## BaLaAlO4 [I4mm]
DFT-PBE results
remark: doubtful
harmonic mean of the directional hole effective masses: 1.367 m_e

## tetragonal Li4NH [I41/a], -1% biaxial strain in the (100) plane
DFT-PBEsol results
remark: doubtful
harmonic mean of the directional hole effective masses: 2.229 m_e

## LiGaSe2 [Pna21]
WC results
harmonic mean of the directional hole effective masses: 0.526 m_e

## monoclinic Ba2LaNbS6 [C2/m], +1.6% biaxial strain in the (001) plane
DFT-PBE results
harmonic mean of the directional hole effective masses: 1.320 m_e
strain energy: 2.529 meV/atom
direction-averaged in-plane stress σip (positive for tension): 0.960 GPa

## HgPbSe2 [P3m1]
DFT-PBE results
harmonic mean of the directional hole effective masses: 0.581 m_e

## tetragonal MgLu2O4 [I4/mmm]
rSCAN results
harmonic mean of the directional hole effective masses: 1.355 m_e

## hexagonal ordered W0.5Mo0.5O2 [P-6m2]
r2SCAN+rVV10 results
harmonic mean of the directional hole effective masses: 0.489 m_e
polycrystalline shear modulus in the Voigt-Reuss-Hill approximation: 66.28 GPa
Hill Young's modulus EH: 167.4 GPa
C11: 538.7 GPa
C12: 190.4 GPa

## hexagonal BN
GLLB-SC results
remark: doubtful
harmonic mean of the directional hole effective masses: 1.276 m_e

## AgBiCl4, atomically thin sheet
DFT-PBEsol results
remark: doubtful
harmonic mean of the directional hole effective masses: 1.338 m_e

## BiGaO3 [R-3c]
DFT-PBE results
harmonic mean of the directional hole effective masses: 1.027 m_e

## rhombohedral CdSnS2 [R3m]
AM05 results
harmonic mean of the directional hole effective masses: 0.784 m_e

## tetragonal Pb2SnTiO6 [P4mm]
DFT-r2SCAN results
harmonic mean of the directional hole effective masses: 0.633 m_e
energy difference ΔE with respect to the Pmm2 phase: -7.38 meV/atom

## beta-Ge3N4
DFT-PBE results
remark: doubtful
harmonic mean of the directional hole effective masses: 7.090 m_e

## MoSe2, atomically thin sheet
WC results
harmonic mean of the directional hole effective masses: 0.608 m_e

## tetragonal BaSrHf2O6 [P4/mmm]
DFT-PBE results
remark: doubtful
harmonic mean of the directional hole effective masses: 1.229 m_e

## orthorhombic KAuS [Cmcm]
AM05 results
harmonic mean of the directional hole effective masses: 0.867 m_e

## orthorhombic TiWO5 [Pmc21]
DFT-PBEsol results
remark: doubtful
harmonic mean of the directional hole effective masses: 1.716 m_e

## rhombohedral perovskite KNbO3
DFT-PBE results
remark: doubtful
harmonic mean of the directional hole effective masses: 1.748 m_e

## orthorhombic MgMnTe2 [Pmn21]
vdW-DF results
remark: not the ground state
harmonic mean of the directional hole effective masses: 0.405 m_e
largest atomic spin magnetic moment: 4.684 Bohr magnetons

## monoclinic GeSi2N4 [Pm], -3% uniaxial strain along [001]
DFT-PBE results
harmonic mean of the directional hole effective masses: 1.132 m_e
σ (uniaxial, tension positive): -7.536 GPa

## InAl3P4 [R3m]
WC results
harmonic mean of the directional hole effective masses: 0.336 m_e

## WCrO6 [P21]
DFT-r2SCAN results
remark: doubtful
harmonic mean of the directional hole effective masses: 1.526 m_e

## hexagonal Sr3GaPO7 [P63mc], on the lattice of Ba3GaPO7
DFT-r2SCAN results
remark: doubtful
harmonic mean of the directional hole effective masses: 2.806 m_e

## cubic Ba2ZrTiO6 [Fm-3m]
DFT (LDA) results
remark: doubtful
harmonic mean of the directional hole effective masses: 1.175 m_e